Calculated properties

Calculations on B2 NiMn (Pm-3m) (+3% uniaxial strain along [001]) with PET-OMat-S (machine-learned potential) yield an E_strain of 1.320 meV per atom and an applied uniaxial stress (σ > 0 for tension) of 1.023 GPa.

With PBEsol, we obtain for GeSi2C3 (Cm) (+1% biaxial strain in the (001) plane) an E_strain of 2.935 meV per atom and a half-trace of the in-plane stress tensor (compression negative) of 4.336 GPa.

Calculations on orthorhombic PdSe2 (Pbca) (+1% uniaxial deformation along [100]) with optB86b-vdW yield an E_strain of 0.194 meV per atom and an applied uniaxial stress (σ > 0 for tension) of 0.400 GPa.

Calculations on LaNbO4 (I41/a) (+3% uniaxial strain along [001], other dimensions held) with r²SCAN yield an E_strain of 6.252 meV per atom and an applied uniaxial stress (σ > 0 for tension) of 4.598 GPa.

Calculations on Ga2SeS (R3m) (+1% biaxial strain in the (0001) plane) with rev-vdW-DF2 yield an E_strain of 1.479 meV per atom and a half-trace of the in-plane stress tensor (compression negative) of 1.131 GPa.

Calculations on MgO2 (Pa-3) (+3% uniaxial strain along [001]) with MACE-MPA-0 (machine-learned potential) yield an E_strain of 4.003 meV per atom and an applied uniaxial stress (σ > 0 for tension) of 4.349 GPa.

Calculations on cubic HfPtSi (F-43m) ([001] axis strained by +2%, remaining dimensions unchanged) with SCAN yield an E_strain of 5.918 meV per atom and an applied uniaxial stress (σ > 0 for tension) of 5.186 GPa.

With LDA, we obtain for MgMoN2 (P63/mmc) (+3% biaxial strain in the (0001) plane, other dimensions held) an E_strain of 37.49 meV per atom and a half-trace of the in-plane stress tensor (compression negative) of 20.26 GPa.

Calculations on monoclinic Sn3Si5GeC3 (Cm) (biaxial ε_∥ = +3%, (001) plane) with PET-OMAD-S (machine-learned potential) yield an E_strain of 21.38 meV per atom and a half-trace of the in-plane stress tensor (compression negative) of 5.979 GPa.

With optB88-vdW, we obtain for cubic Cu2O (Pn-3m) ([111] axis strained by +2.25%, remaining dimensions unchanged) an E_strain of 2.034 meV per atom and an applied uniaxial stress (σ > 0 for tension) of 2.514 GPa.

Calculations on rhombohedral SnGeSeTe (R3m) ((0001) biaxial strain, ε_∥ = +3%, ε_⊥ = 0) with BEEF-vdW yield an E_strain of 13.46 meV per atom and a half-trace of the in-plane stress tensor (compression negative) of 2.294 GPa.

With r2SCAN50, we obtain for tetragonal TaAs (I41md) (under +3% shear between [001] and [110]) an E_strain of -3.824 meV per atom and a τ_shear of 2.374 GPa.

Calculations on tetragonal Mg2CdZnO4 (P-4m2) (biaxial ε_∥ = +2%, (001) plane) with r²SCAN yield an E_strain of 2.171 meV per atom and a half-trace of the in-plane stress tensor (compression negative) of 1.423 GPa.

With optB88-vdW, we obtain for trigonal Sn3Ge8Si (P3m1) (under +6.75% shear between [11-20] and [0001]) an E_strain of 10.47 meV per atom and a τ_shear of 1.798 GPa.

Calculations on cotunnite HfO2 (Pnma) ((001) biaxial strain, ε_∥ = +2.4%, ε_⊥ = 0) with r2SCAN+SOC yield an E_strain of 19.58 meV per atom and a half-trace of the in-plane stress tensor (compression negative) of 12.40 GPa.

With MEAM (force field), we obtain for rock-salt TiC (Fm-3m) (+2% uniaxial strain along [111]) an E_strain of 4.332 meV per atom and an applied uniaxial stress (σ > 0 for tension) of 6.412 GPa.

With PET-OMAD-S+D3(BJ) (machine-learned potential), we obtain for InGaZnO4 (R3m) (-0.5% biaxial strain in the (10-10) plane) an E_strain of 0.418 meV per atom and a half-trace of the in-plane stress tensor (compression negative) of -1.177 GPa.

Calculations on zinc-blende CdTe (F-43m) (+4.5% uniaxial strain along [110], other dimensions held) with PBEsol yield an E_strain of 13.09 meV per atom and an applied uniaxial stress (σ > 0 for tension) of 2.645 GPa.

Calculations on cubic ZnTe (F-43m) (+1.2% uniaxial deformation along [001]) with LDA yield an E_strain of 0.475 meV per atom and an applied uniaxial stress (σ > 0 for tension) of 0.582 GPa.

With optB88-vdW, we obtain for Sn4TiS4Se6 (P3m1) (+2.25% biaxial strain in the (0001) plane) an E_strain of 8.816 meV per atom and a half-trace of the in-plane stress tensor (compression negative) of 2.494 GPa.

With rigid-ion Morse (force field), we obtain for SrCu2O2 (I41/amd) (+2% uniaxial strain along [001]) (remark: doubtful: it relaxed to a cell whose proportions differ from the given one's by over 8%) an E_strain of 2.614 meV per atom and an applied uniaxial stress (σ > 0 for tension) of 2.994 GPa.

With r²SCAN, we obtain for hexagonal GeC (P-6m2) (biaxial ε_∥ = -3%, (0001) plane) an E_strain of 36.62 meV per atom and a half-trace of the in-plane stress tensor (compression negative) of -16.87 GPa.

With PET-OMAD-S (machine-learned potential), we obtain for MgZn3Se3Te (P3m1) (-0.5% biaxial strain in the (11-20) plane) an E_strain of 0.353 meV per atom and a half-trace of the in-plane stress tensor (compression negative) of -0.453 GPa.

With r²SCAN, we obtain for monoclinic TaNb3As2P2 (Cm) (biaxial ε_∥ = -3.6%, (001) plane) an E_strain of 42.96 meV per atom and a half-trace of the in-plane stress tensor (compression negative) of -12.03 GPa.

Calculations on tetragonal FeRh3Al2 (P4/mmm) (-3% uniaxial deformation along [100]) with SevenNet-l3i5 (machine-learned potential) yield an E_strain of 3.155 meV per atom and an applied uniaxial stress (σ > 0 for tension) of -2.675 GPa.

Calculations on rhombohedral SrMgS2O8 (R-3) (biaxial ε_∥ = +3%, (0001) plane) with MACE-MPA-0 (machine-learned potential) yield an E_strain of 8.575 meV per atom and a half-trace of the in-plane stress tensor (compression negative) of 3.486 GPa.

Calculations on tetragonal AgHg2InS4 (I-42m) ([001] axis strained by +3%, remaining dimensions unchanged) with SOGGA yield an E_strain of 4.812 meV per atom and an applied uniaxial stress (σ > 0 for tension) of 2.145 GPa.

With HSEsol, we obtain for AlCu (P6/mmm) (+2.4% uniaxial strain along [1-100], other dimensions held) (remark: doubtful) an E_strain of 3.990 meV per atom.

Calculations on rhombohedral Na2Li2CaP2 (R-3m) (-1.6% uniaxial deformation along [1-100]) with LDA yield an E_strain of 1.363 meV per atom and an applied uniaxial stress (σ > 0 for tension) of -1.476 GPa.

Calculations on orthorhombic Y2AlN3 (Immm) (biaxial ε_∥ = +2.4%, (010) plane) with optB86b-vdW yield an E_strain of 15.20 meV per atom and a half-trace of the in-plane stress tensor (compression negative) of 7.820 GPa.

Calculations on trigonal Ga4P3As (P3m1) ((11-20) biaxial strain, ε_∥ = +1%, ε_⊥ = 0) with PBEsol yield an E_strain of 2.532 meV per atom and a half-trace of the in-plane stress tensor (compression negative) of 1.918 GPa.

Calculations on Cu2HgSiSTe2Se (Cm) (+2.4% shear strain between [001] and [010]) with PBEsol yield an E_strain of 1.092 meV per atom and a τ_shear of 0.613 GPa.